Q: What does LAK give for ZrSi2-type Ge2Hf (r2SCAN-relaxed structure, c < a < b)?
A: The specific Sharvin conductance, (111) plane is 0.389 ×10¹⁵ S/m².

Task: estimate the r2SCAN meta-GGA result for La3Sn7 [#65] (crystal structure from r2SCAN, cell edges a, c, b in order of increasing length).
Answer: specific Sharvin conductance, (111) plane 0.323 ×10¹⁵ S/m²

Task: estimate the LAK result for CPbTi2 [#194] (crystal structure from r2SCAN).
Answer: specific Sharvin conductance, (0001) plane 0.278 ×10¹⁵ S/m², specific Sharvin conductance, (10-10) plane 0.706 ×10¹⁵ S/m², specific Sharvin conductance, (11-20) plane 0.702 ×10¹⁵ S/m² and specific Sharvin conductance, (10-11) plane 0.699 ×10¹⁵ S/m²

Task: estimate the r2SCAN meta-GGA result for Ga2LuNi [#63] (crystal structure from r2SCAN, cell edges a, c, b in order of increasing length).
Answer: specific Sharvin conductance, (001) plane 0.358 ×10¹⁵ S/m², specific Sharvin conductance, (100) plane 0.559 ×10¹⁵ S/m², specific Sharvin conductance, (010) plane 0.372 ×10¹⁵ S/m², specific Sharvin conductance, (110) plane 0.540 ×10¹⁵ S/m², specific Sharvin conductance, (101) plane 0.523 ×10¹⁵ S/m² and specific Sharvin conductance, (011) plane 0.405 ×10¹⁵ S/m²

Task: estimate the DFT (PBEsol) result for Al3Ni5 [#65] (a < b setting) (remark: not checked against measurements).
Answer: specific Sharvin conductance, (111) plane 0.627 ×10¹⁵ S/m² and ⟨G/A⟩ in the ballistic limit, averaged over all plane normals 0.604 ×10¹⁵ S/m²

Task: estimate the HSE06 hybrid DFT result for TaRh2 [Pnma] (r2SCAN structure, axes b < a < c).
Answer: specific Sharvin conductance, (001) plane 0.331 ×10¹⁵ S/m², specific Sharvin conductance, (100) plane 0.238 ×10¹⁵ S/m², specific Sharvin conductance, (010) plane 0.271 ×10¹⁵ S/m², specific Sharvin conductance, (110) plane 0.257 ×10¹⁵ S/m², specific Sharvin conductance, (101) plane 0.262 ×10¹⁵ S/m² and specific Sharvin conductance, (011) plane 0.280 ×10¹⁵ S/m²

Task: estimate the LAK result for CsCu4S3 [P4/mmm] (r2SCAN structure).
Answer: specific Sharvin conductance, (001) plane 0.0611 ×10¹⁵ S/m², specific Sharvin conductance, (100) plane 0.305 ×10¹⁵ S/m², specific Sharvin conductance, (110) plane 0.289 ×10¹⁵ S/m², specific Sharvin conductance, (101) plane 0.285 ×10¹⁵ S/m² and specific Sharvin conductance, (111) plane 0.279 ×10¹⁵ S/m²

Task: estimate the LAK result for Au5Sr [#191] (crystal structure from r2SCAN).
Answer: specific Sharvin conductance, (0001) plane 0.738 ×10¹⁵ S/m², specific Sharvin conductance, (10-10) plane 0.491 ×10¹⁵ S/m², specific Sharvin conductance, (11-20) plane 0.508 ×10¹⁵ S/m² and specific Sharvin conductance, (10-11) plane 0.679 ×10¹⁵ S/m²

Q: What does LAK give for Mg2PdSr [#63] (crystal structure from r2SCAN, cell edges a, c, b in order of increasing length)?
A: The specific Sharvin conductance, (001) plane is 0.565 ×10¹⁵ S/m², the specific Sharvin conductance, (100) plane is 0.467 ×10¹⁵ S/m², the specific Sharvin conductance, (010) plane is 0.306 ×10¹⁵ S/m², the specific Sharvin conductance, (110) plane is 0.475 ×10¹⁵ S/m², the specific Sharvin conductance, (101) plane is 0.521 ×10¹⁵ S/m² and the specific Sharvin conductance, (011) plane is 0.515 ×10¹⁵ S/m².

Task: estimate the LAK result for AlB2-type BaGa2 [#191] (crystal structure from r2SCAN).
Answer: specific Sharvin conductance, (0001) plane 0.141 ×10¹⁵ S/m², specific Sharvin conductance, (10-10) plane 0.328 ×10¹⁵ S/m², specific Sharvin conductance, (11-20) plane 0.324 ×10¹⁵ S/m² and specific Sharvin conductance, (10-11) plane 0.286 ×10¹⁵ S/m²

Task: estimate the LAK result for CaNNi [#131] (remark: not checked against measurements).
Answer: specific Sharvin conductance, (001) plane 0.0641 ×10¹⁵ S/m², specific Sharvin conductance, (100) plane 0.606 ×10¹⁵ S/m², specific Sharvin conductance, (110) plane 0.740 ×10¹⁵ S/m², specific Sharvin conductance, (101) plane 0.543 ×10¹⁵ S/m², specific Sharvin conductance, (111) plane 0.698 ×10¹⁵ S/m² and ⟨G/A⟩ in the ballistic limit, averaged over all plane normals 0.539 ×10¹⁵ S/m²

Task: estimate the r²SCAN + spin-orbit coupling result for L12 LaTl3 [#221] (crystal structure from r2SCAN).
Answer: specific Sharvin conductance, (001) plane 0.494 ×10¹⁵ S/m², specific Sharvin conductance, (110) plane 0.495 ×10¹⁵ S/m² and specific Sharvin conductance, (111) plane 0.485 ×10¹⁵ S/m²

Q: What does RPBE give for MgPPd5 [#123] (remark: not checked against measurements)?
A: The specific Sharvin conductance, (001) plane is 0.436 ×10¹⁵ S/m², the specific Sharvin conductance, (100) plane is 0.328 ×10¹⁵ S/m², the specific Sharvin conductance, (110) plane is 0.353 ×10¹⁵ S/m², the specific Sharvin conductance, (101) plane is 0.394 ×10¹⁵ S/m², the specific Sharvin conductance, (111) plane is 0.392 ×10¹⁵ S/m² and the ⟨G/A⟩ in the ballistic limit, averaged over all plane normals is 0.398 ×10¹⁵ S/m².

Q: What does r2SCAN meta-GGA give for Ca5Ge3 [#140] (crystal structure from r2SCAN) (remark: the structure isn't fully relaxed; its Fermi surface is small, so slight doping could change this greatly)?
A: The specific Sharvin conductance, (001) plane is 0.0456 ×10¹⁵ S/m², the specific Sharvin conductance, (100) plane is 0.0405 ×10¹⁵ S/m², the specific Sharvin conductance, (110) plane is 0.0413 ×10¹⁵ S/m², the specific Sharvin conductance, (101) plane is 0.0420 ×10¹⁵ S/m² and the specific Sharvin conductance, (111) plane is 0.0419 ×10¹⁵ S/m².

Q: What does HSE06 hybrid DFT give for Al7Au3Lu [#167] (crystal structure from r2SCAN)?
A: The specific Sharvin conductance, (0001) plane is 0.181 ×10¹⁵ S/m², the specific Sharvin conductance, (10-10) plane is 0.309 ×10¹⁵ S/m², the specific Sharvin conductance, (11-20) plane is 0.301 ×10¹⁵ S/m² and the specific Sharvin conductance, (10-11) plane is 0.294 ×10¹⁵ S/m².

Q: What does HSE06 hybrid DFT give for D024 ZrPt3 [P63/mmc] (r2SCAN structure)?
A: The specific Sharvin conductance, (0001) plane is 0.157 ×10¹⁵ S/m², the specific Sharvin conductance, (10-10) plane is 0.0984 ×10¹⁵ S/m², the specific Sharvin conductance, (11-20) plane is 0.0984 ×10¹⁵ S/m² and the specific Sharvin conductance, (10-11) plane is 0.113 ×10¹⁵ S/m².

Q: What does r²SCAN + spin-orbit coupling give for delta-H2Zr (crystal structure from r2SCAN) (remark: the lattice has imaginary phonons at 295 K in one or more functionals)?
A: The specific Sharvin conductance, (001) plane is 0.502 ×10¹⁵ S/m², the specific Sharvin conductance, (110) plane is 0.522 ×10¹⁵ S/m² and the specific Sharvin conductance, (111) plane is 0.533 ×10¹⁵ S/m².

Task: estimate the r²SCAN + spin-orbit coupling result for IrLiSn4 [#140] (crystal structure from r2SCAN).
Answer: specific Sharvin conductance, (001) plane 0.216 ×10¹⁵ S/m², specific Sharvin conductance, (100) plane 0.101 ×10¹⁵ S/m², specific Sharvin conductance, (110) plane 0.105 ×10¹⁵ S/m², specific Sharvin conductance, (101) plane 0.150 ×10¹⁵ S/m² and specific Sharvin conductance, (111) plane 0.137 ×10¹⁵ S/m²

Q: What does DFT (PBEsol) give for GeNiSr [#62] (at the r2SCAN equilibrium geometry, lattice constants ordered b < a < c)?
A: The specific Sharvin conductance, (001) plane is 0.320 ×10¹⁵ S/m², the specific Sharvin conductance, (100) plane is 0.227 ×10¹⁵ S/m², the specific Sharvin conductance, (010) plane is 0.350 ×10¹⁵ S/m², the specific Sharvin conductance, (110) plane is 0.330 ×10¹⁵ S/m², the specific Sharvin conductance, (101) plane is 0.226 ×10¹⁵ S/m² and the specific Sharvin conductance, (011) plane is 0.374 ×10¹⁵ S/m².

Q: What does DFT (PBEsol) give for YNi4As2 [P42/mnm] (r2SCAN structure)?
A: The specific Sharvin conductance, (001) plane is 0.552 ×10¹⁵ S/m², the specific Sharvin conductance, (100) plane is 0.362 ×10¹⁵ S/m², the specific Sharvin conductance, (110) plane is 0.366 ×10¹⁵ S/m², the specific Sharvin conductance, (101) plane is 0.524 ×10¹⁵ S/m² and the specific Sharvin conductance, (111) plane is 0.503 ×10¹⁵ S/m².

Q: What does r2SCAN meta-GGA give for AsIn2Pt8 [#123] (crystal structure from r2SCAN)?
A: The specific Sharvin conductance, (001) plane is 0.315 ×10¹⁵ S/m², the specific Sharvin conductance, (100) plane is 0.354 ×10¹⁵ S/m², the specific Sharvin conductance, (110) plane is 0.363 ×10¹⁵ S/m², the specific Sharvin conductance, (101) plane is 0.354 ×10¹⁵ S/m² and the specific Sharvin conductance, (111) plane is 0.362 ×10¹⁵ S/m².

Q: What does r2SCAN meta-GGA give for InPtSr [#62] (at the r2SCAN equilibrium geometry, lattice constants ordered b < a < c)?
A: The specific Sharvin conductance, (111) plane is 0.459 ×10¹⁵ S/m².

Task: estimate the r2SCAN meta-GGA result for NbRh [#51] (structure optimized with r2SCAN, axes chosen so that a > c > b).
Answer: specific Sharvin conductance, (001) plane 0.902 ×10¹⁵ S/m², specific Sharvin conductance, (100) plane 0.701 ×10¹⁵ S/m², specific Sharvin conductance, (010) plane 0.972 ×10¹⁵ S/m², specific Sharvin conductance, (110) plane 0.979 ×10¹⁵ S/m², specific Sharvin conductance, (101) plane 0.893 ×10¹⁵ S/m² and specific Sharvin conductance, (011) plane 1.03 ×10¹⁵ S/m²

Q: What does LAK give for La4Pb3 [#220] (crystal structure from r2SCAN) (remark: its Fermi surface is small, so slight doping could change this greatly; it has a gap, or nearly one, in some functional, so may be no metal)?
A: The specific Sharvin conductance, (001) plane is 0.0145 ×10¹⁵ S/m², the specific Sharvin conductance, (110) plane is 0.0132 ×10¹⁵ S/m² and the specific Sharvin conductance, (111) plane is 0.0135 ×10¹⁵ S/m².

Q: What does RPBE give for C2SiTi3 MAX phase (remark: not checked against measurements)?
A: The specific Sharvin conductance, (0001) plane is 0.443 ×10¹⁵ S/m², the specific Sharvin conductance, (10-10) plane is 0.455 ×10¹⁵ S/m², the specific Sharvin conductance, (11-20) plane is 0.456 ×10¹⁵ S/m², the specific Sharvin conductance, (10-11) plane is 0.464 ×10¹⁵ S/m² and the ⟨G/A⟩ in the ballistic limit, averaged over all plane normals is 0.480 ×10¹⁵ S/m².

Task: estimate the LAK result for As3Sn4 [#166] (crystal structure from r2SCAN) (remark: without dispersion, so weakly bound layers or chains may lie too far apart).
Answer: specific Sharvin conductance, (0001) plane 0.279 ×10¹⁵ S/m², specific Sharvin conductance, (10-10) plane 0.405 ×10¹⁵ S/m², specific Sharvin conductance, (11-20) plane 0.415 ×10¹⁵ S/m² and specific Sharvin conductance, (10-11) plane 0.401 ×10¹⁵ S/m²

Q: What does LAK give for B2Co3Zr [#166] (crystal structure from r2SCAN)?
A: The specific Sharvin conductance, (0001) plane is 0.638 ×10¹⁵ S/m², the specific Sharvin conductance, (10-10) plane is 0.288 ×10¹⁵ S/m², the specific Sharvin conductance, (11-20) plane is 0.286 ×10¹⁵ S/m² and the specific Sharvin conductance, (10-11) plane is 0.476 ×10¹⁵ S/m².

Task: estimate the LAK result for tetragonal CaSi2 (crystal structure from r2SCAN).
Answer: specific Sharvin conductance, (001) plane 0.243 ×10¹⁵ S/m², specific Sharvin conductance, (100) plane 0.353 ×10¹⁵ S/m², specific Sharvin conductance, (110) plane 0.392 ×10¹⁵ S/m², specific Sharvin conductance, (101) plane 0.346 ×10¹⁵ S/m² and specific Sharvin conductance, (111) plane 0.388 ×10¹⁵ S/m²

Q: What does r²SCAN + spin-orbit coupling give for Heusler Pd2HfAl [Fm-3m] (remark: not checked against measurements; the lattice has imaginary phonons at 295 K in one or more functionals)?
A: The specific Sharvin conductance, (001) plane is 0.571 ×10¹⁵ S/m², the specific Sharvin conductance, (110) plane is 0.648 ×10¹⁵ S/m², the specific Sharvin conductance, (111) plane is 0.696 ×10¹⁵ S/m² and the ⟨G/A⟩ in the ballistic limit, averaged over all plane normals is 0.647 ×10¹⁵ S/m².

Q: What does LAK give for Heusler Pd2ScAl [Fm-3m] (r2SCAN structure) (remark: the lattice has imaginary phonons at 295 K in one or more functionals)?
A: The specific Sharvin conductance, (001) plane is 0.687 ×10¹⁵ S/m², the specific Sharvin conductance, (110) plane is 0.786 ×10¹⁵ S/m² and the specific Sharvin conductance, (111) plane is 0.853 ×10¹⁵ S/m².

Task: estimate the TASK result for LiIrAl2 [Fm-3m] (remark: not checked against measurements).
Answer: specific Sharvin conductance, (001) plane 0.885 ×10¹⁵ S/m², specific Sharvin conductance, (110) plane 0.882 ×10¹⁵ S/m², specific Sharvin conductance, (111) plane 0.874 ×10¹⁵ S/m² and ⟨G/A⟩ in the ballistic limit, averaged over all plane normals 0.885 ×10¹⁵ S/m²

Q: What does HSE06 hybrid DFT give for Cu4NaS4 [#164] (crystal structure from r2SCAN)?
A: The specific Sharvin conductance, (0001) plane is 0.0239 ×10¹⁵ S/m², the specific Sharvin conductance, (10-10) plane is 0.339 ×10¹⁵ S/m², the specific Sharvin conductance, (11-20) plane is 0.340 ×10¹⁵ S/m² and the specific Sharvin conductance, (10-11) plane is 0.328 ×10¹⁵ S/m².